Calculated properties

r²SCAN+rVV10 gives KPSn (space group R3m, #160) a computed E$_{g}$^dir (with SOC) of 1.30 eV.

r²SCAN+rVV10 predicts that Cl$_{8}$Rb$_{6}$Sn (space group R$\bar{3}$, #148) has a computed E$_{g}$^dir (with SOC) of 4.05 eV.

r2SCAN gives colusite-type Cu$_{13}$S$_{16}$Sb$_{3}$Ti a computed E$_{g}$^dir (with SOC) of 0.10 eV.

r²SCAN+rVV10 gives Al$_{2}$AsBi (space group I$\bar{4}$2d, #122) a computed E$_{g}$^dir (with SOC) of 0.91 eV.

r2SCAN predicts that K$_{3}$Mg$_{2}$PaS$_{6}$ (space group C2/m, #12) has a computed E$_{g}$^dir (with SOC) of 2.22 eV.

r²SCAN+rVV10 gives HfRb$_{2}$Sc$_{2}$Te$_{6}$ (space group C2/m, #12) a computed E$_{g}$^dir (with SOC) of 0.99 eV.

r2SCAN gives AlO$_{24}$P$_{6}$Ta$_{3}$ (space group R3, #146) a computed E$_{g}$^dir (with SOC) of 4.16 eV.

r²SCAN+rVV10 gives Cl$_{6}$InLiSn (space group P$\bar{3}$1c, #163) a computed E$_{g}$^dir (with SOC) of 2.75 eV.

r²SCAN+rVV10 predicts that HfSe$_{4}$Sr$_{2}$ (space group Pbam, #55) has a computed E$_{g}$^dir (with SOC) of 1.29 eV.

r2SCAN predicts that Cs$_{2}$NpO$_{5}$Rb (space group Immm, #71) has a computed E$_{g}$^dir (with SOC) of 0.95 eV.

r2SCAN predicts that HgO$_{8}$OsY$_{2}$ (space group Cmmm, #65) has a computed E$_{g}$^dir (with SOC) of 0.80 eV.

r2SCAN gives AcZn3N3 (space group P63/m) a computed E$_{g}$^dir (with SOC) of 0.79 eV.

r2SCAN predicts that O$_{18}$Ta$_{3}$Y$_{7}$ (space group P$\bar{1}$, #2) has a computed E$_{g}$^dir (with SOC) of 3.59 eV.

r²SCAN+rVV10 predicts that Cd$_{2}$Cl$_{6}$NaTl (space group C2/c, #15) has a computed E$_{g}$^dir (with SOC) of 3.67 eV.

r²SCAN+rVV10 gives CdCl$_{6}$KTl (space group P312, #149) a computed E$_{g}$^dir (with SOC) of 2.84 eV.

r2SCAN gives Ca$_{2}$Cl$_{2}$HgO$_{10}$Te$_{4}$ (space group P$\bar{1}$, #2) a computed E$_{g}$^dir (with SOC) of 3.44 eV.

r2SCAN gives Ac2CrO6 (space group C2/c) a computed E$_{g}$^dir (with SOC) of 2.05 eV.

r²SCAN+rVV10 predicts that cubic Cs$_{2}$I$_{6}$Zr has a computed E$_{g}$^dir (with SOC) of 1.83 eV.

r²SCAN+rVV10 predicts that Br$_{5}$Hg$_{2}$Li (space group P1, #1) has a computed E$_{g}$^dir (with SOC) of 2.28 eV.

r²SCAN+rVV10 gives Cl$_{5}$Hg$_{2}$Li (space group P1, #1) a computed E$_{g}$^dir (with SOC) of 3.12 eV.

r²SCAN+rVV10 predicts that Br$_{4}$HgK$_{2}$ (space group Pbam, #55) has a computed E$_{g}$^dir (with SOC) of 2.40 eV.

r²SCAN+rVV10 predicts that Br$_{3}$Cs$_{3}$I$_{4}$Sn$_{2}$ (space group Imm2, #44) has a computed E$_{g}$^dir (with SOC) of 0.68 eV.

r2SCAN gives BaF$_{6}$Tl$_{2}$Zn (space group R$\bar{3}$, #148) a computed E$_{g}$^dir (with SOC) of 4.47 eV.

r2SCAN predicts that KO$_{4}$RhSn (space group Imma, #74) has a computed E$_{g}$^dir (with SOC) of 1.68 eV.

r²SCAN+rVV10 predicts that ordered Cs$_{1.5}$Rb$_{0.5}$Te (space group P$\bar{4}$m2, #115) has a computed E$_{g}$^dir (with SOC) of 1.93 eV.

r²SCAN+rVV10 gives ordered Na$_{0.5}$Li$_{0.5}$InI$_{2}$ (space group P2/m, #10) a computed E$_{g}$^dir (with SOC) of 2.43 eV.

r²SCAN+rVV10 predicts that Cs$_{3}$CuS$_{9}$Te (space group Cmce, #64) has a computed E$_{g}$^dir (with SOC) of 1.48 eV.

r²SCAN+rVV10 gives ordered Cs$_{0.5}$K$_{0.5}$TlCl$_{2}$ (space group P2/m, #10) a computed E$_{g}$^dir (with SOC) of 3.43 eV.

r²SCAN+rVV10 predicts that Au3TaSe4 (space group P-43m) has a computed E$_{g}$^dir (with SOC) of 0.79 eV.

r²SCAN+rVV10 predicts that BiCs$_{3}$O$_{4}$ (space group Imm2, #44) has a computed E$_{g}$^dir (with SOC) of 2.57 eV.

r²SCAN+rVV10 gives AlSb$_{2}$Sr (space group C2/c, #15) a computed E$_{g}$^dir (with SOC) of 0.67 eV.

r²SCAN+rVV10 gives Cs$_{2}$Sb$_{2}$Ti (space group Ibam, #72) a computed E$_{g}$^dir (with SOC) of 0.33 eV.